Computed values

r²SCAN+U predicts that Ag2 Mn3 O14 P4 (space group No. 2) has a largest sphere-integrated spin magnetic moment of 4.28 μ_B.
r2SCAN gives TiNbWIr (space group F-43m) an unscreened free-electron (Drude) plasma energy of 3.50 eV, an energy of the lowest-lying plasmon of 14.34 eV, a −ε_1/ε_2 at 633 nm of 0.22, a total solar absorptance of an opaque surface of 36 %, a fraction of daylight transmitted by a 10-nm-thick film of 11 % and a mean imaginary dielectric constant ε₂ due to interband transitions at wavelengths of 800 to 2500 nm of 47.